First-principles data

1. InGaZnO$_{4}$ (amorphous), O atom (neighbours Ga at 2.03 Å (which has 5 O), In at 2.04 Å (4 O), In at 2.22 Å (6 O); 2.34 Å from the defect) at an O vacancy (charge +2; the missing O was bonded to 2 In and 1 Ga; nearest metals In at 2.3 Å, In at 2.5 Å, Ga at 3.0 Å, In at 3.2 Å and Ga at 3.4 Å), broadening width 1 eV, energies corrected to reproduce the experimental peak in ZnO: LAK with a full core hole on r2SCAN geometries (remark: not checked against measurements; a learned potential made the glass) peak cross-section of the O K-edge absorption (1st of 5 peaks) 0.78 Mb, peak cross-section of the O K-edge absorption (2nd of 5 peaks) 0.90 Mb, peak cross-section of the O K-edge absorption (3rd of 5 peaks) 0.55 Mb, peak cross-section of the O K-edge absorption (4th of 5 peaks) 0.57 Mb, peak cross-section of the O K-edge absorption (5th of 5 peaks) 0.61 Mb